formula  space group  case  theory  result
SrMg2Bi2 intermetallic  I4/mmm  +2% biaxial strain in (001), no Poisson relaxation  SevenNet-l3i5+D3(BJ) (machine-learned potential)  lowest zone-centre optic mode frequency (negative when imaginary) 28.02 cm-1
lithium titanium carbide (LiTi2C)  R3m  -  HSE12  lowest zone-centre optic mode frequency (negative when imaginary) 105.0 cm-1
RhPt intermetallic  P4/nmm  -  r2SCAN  lowest zone-centre optic mode frequency (negative when imaginary) 83.51 cm-1; basal-plane ρ_e-ph at room temperature 7.740 μΩ·cm; 300 K lattice-scattering resistivity along c 10.11 μΩ·cm; electron-phonon mass enhancement parameter λ 0.402; electron mean free path at room temperature 6.278 nm
2H-VTe2  P63/mmc  -  PBEsol+DMFT  largest persistent d-electron local moment in the paramagnet 0.818 Bohr magnetons; largest instantaneous d-shell magnetic moment 2.026 Bohr magnetons; quasiparticle mass enhancement 1.907
YTi2 intermetallic  R-3m  lattice parameters set to YSc2 values  optPBE-vdW  density of states within about 0.2 eV of the Fermi energy 1.864 states/eV per atom; avg. Fermi velocity v_F 1.719 10⁵ m/s
copper indium tin telluride (CuInSnTe4)  I-4  -  LDA  formation energy from the elements -0.17 eV/atom
yttrium sulfofluoride (YSF)  Pnma  biaxially strained by -1% in the (001) plane  HSE06  calculated band gap E_g 4.13 eV
CuCdScS3  Cm  -  LDA  CBM effective mass 0.32 mₑ